Task: estimate the r2SCAN+rVV10 result for the reaction Ge-S + HBr → Ge-Br + H-S of one molecule with one Ge-S bond in amorphous GeS2 network (reacted state of a reactive Ge–S bond of 2.14 Å, one chosen for a low product, attacked Ge bound to 3 S, leaving S bound to 2 Ge, angle 104° to the bond) (remark: a learned potential made the glass; the molecule splits at another bond first; the attacked bond doesn't fully break).
Answer: distance from the attacked Ge to the leaving S 2.31 Å, distance from the attacked Ge to the molecule's Br 2.30 Å, distance from the molecule's Br to the transferred H 3.31 Å and distance from the leaving S to the transferred H 1.37 Å